Calculated properties

Q: What does HSE06 hybrid DFT give for C on N's site next to a vacancy of N in BN [F-43m] (charge -1, spin 1/2, about Cs symmetry, nucleus: B with 2 N at 1.53 to 1.54 Å and 1 C at 1.56 Å, 2.53 Å from the atom with the most spin)?
A: The ¹¹B quadrupolar coupling constant CQ is 2.45 MHz, the quadrupole asymmetry parameter is 0.83, the N↑ − N↓ in the atom's Voronoi cell is 0.126 electrons, the spin-up minus spin-down s occupation in the atom's PAW sphere is 0.015 electrons and the atomic p spin population ρp (PAW sphere) is 0.052 electrons.